crystal, symmetry, theory, remark, B_0 [GPa]
Zn2GeVAs4, I-42m, MACE-MPA-0 (machine-learned potential), not the ground state, 59
AlGaN2, P3m1, DFT-r2SCAN, -, 204
Ca2ZnO3, Immm, MACE-MPA-0 (machine-learned potential), -, 117
TeSe2, C2, DFT (LDA), doubtful: it relaxed to a cell whose proportions differ from the given one's by over 8%, 53
SrRh2Si2, I4/mmm, DFT-r2SCAN, -, 92
MnRu2Al3, P4/mmm, DFT-PBEsol, -, 174
Rb2NaP, P6_3/mmc, DFT (LDA), -, 19
Nb3Pt5, P4/mmm, PET-OMat-S (machine-learned potential), -, 216
Ti2IrPtCu2Al2, P-4m2, PET-OMat-S (machine-learned potential), -, 167
Fe2P-type Pt2Ge, -, DFT-HSE06, -, 210
Ti4Pt5Pd, P4/mmm, PET-MAD-S 1.6 (machine-learned potential), -, 178
SnGe, P2_1, DFT-PBEsol, -, 47
NaBaHgSb, F-43m, DFT (LDA), -, 39
KBiZr2O6, R3, PET-MAD-S 1.6 (machine-learned potential), -, 103
BaCaY2O8, Cm, MACE-MPA-0 (machine-learned potential), -, 67
MnFeSi2, P4/mmm, DFT-r2SCAN, -, 265
TiNbRh6Ga4, Cmmm, PET-MAD-S 1.6 (machine-learned potential), -, 187
Hf2Ti2BiSb, I4mm, PET-MAD-S 1.6 (machine-learned potential), -, 109
CuAgCdSiSe2Te2, C2, PET-OMat-S (machine-learned potential), -, 47
Co4NiPd3, R-3m, PET-OMat-S (machine-learned potential), -, 173
SnGeSi10, P3m1, SevenNet-0 (machine-learned potential), -, 76
Rh4CoNiAl6, C2/m, MACE-MPA-0 (machine-learned potential), -, 193
Sb2STe2, P2/m, SevenNet-0+D3(BJ) (machine-learned potential), -, 44
CaLaPTe, R3m, DFT-r2SCAN, -, 54